Computed values

HSE06 predicts that a Sn antisite on the Zn site in Zn₂Sn₂AsP₃ (C2, no. 5) (remark: further charges may be stable) has a charge-state transition level (2+/0) referenced to the VBM of 1.29 eV and a charge-state transition level (2+/0) under the CBM of 0.11 eV.
r2SCAN+rVV10 with HSE06 band edges predicts that F incorporated on the Se sublattice in MgHgSe₂ (P3m1, no. 156) (site 1b at 1/3 2/3 0.11) (remark: further charges may be stable) has a charge-state transition level (+/−) referenced to the VBM of 1.05 eV and a charge-state transition level (+/−) under the CBM of 0.10 eV.
HSE06 predicts that Al incorporated on the Si sublattice in reidite (ZrSiO₄) (I4₁/a, no. 88) has a charge-state transition level (+/0) referenced to the VBM of 0.53 eV, a charge-state transition level (+/0) under the CBM of 5.45 eV, a charge-state transition level (0/−) referenced to the VBM of 0.70 eV and a charge-state transition level (0/−) under the CBM of 5.28 eV.
r2SCAN with HSE06 band edges predicts that interstitial Mg in alpha-Si3N4 (P31c) (remark: further charges may be stable) has a charge-state transition level (2+/0) referenced to the VBM of 4.67 eV and a charge-state transition level (2+/0) under the CBM of 1.46 eV.